DFT results

Within DFT-r2SCAN, a Zn atom (bonded to 4 O at 1.96 to 2.02 Å) in amorphous InGaZnO4 (cooled at 270 K/ps) (defect-free, quenched sample 1) (remark: such values missed their lab check; a learned potential made the glass) is found to have an electric quadrupole interaction constant C_Q(⁶⁷Zn) of 19.3 MHz and a quadrupolar asymmetry of 0.32.